Computed values

| Formula | Space group | Case | Method | Remark | Highest phonon wavenumber at q = 0 (without LO–TO splitting) [cm⁻¹] |
|---|---|---|---|---|---|
| orthorhombic BeCd3Te4 | Pmm2 | - | DFT (PBEsol) | without LO-TO splitting | 430 |
| LuSb2O4Cl | P4/mmm | +2.4% biaxial strain in the (100) plane | DFT (PBEsol) | without LO-TO splitting | 551 |
| rhombohedral AuCs2F | R-3m | - | vdW-DF2 | without LO-TO splitting | 164 |
| orthorhombic O3SnZn | Amm2 | - | MACE-MPA-0+D3(BJ) (machine-learned potential) | without LO-TO splitting | 681 |
| monoclinic HgMg5O6 | P2/m | - | DFT (r2SCAN) | without LO-TO splitting | 635 |
| tetragonal Cu4Ti3 | I4/mmm | +1% isotropic strain within the (001) plane | PET-OMat-S (machine-learned potential) | without LO-TO splitting | 312 |
| trigonal Hf3Se8Zr | P-3m1 | under 1 GPa pressure | rVV10 | without LO-TO splitting | 252 |
| orthorhombic K2O4PTl | Imm2 | - | DFT (r2SCAN) | without LO-TO splitting | 1018 |
| rhombohedral CdHg2Se5Zn2 | R3m | +1.2% isotropic strain within the (0001) plane | PET-OMAD-S (machine-learned potential) | without LO-TO splitting | 219 |
| rhombohedral Ir4P4STe3 | R3 | +1.5% isotropic strain within the (0001) plane | HISS | without LO-TO splitting | 426 |
| 1T-PtTe2 | - | -2.4% equibiaxial strain in (0001), other strain components zero | DFT (r2SCAN) | without LO-TO splitting | 179 |
| trigonal CPb3 | P3m1 | - | PET-MAD-S 1.6 (machine-learned potential) | without LO-TO splitting | 515 |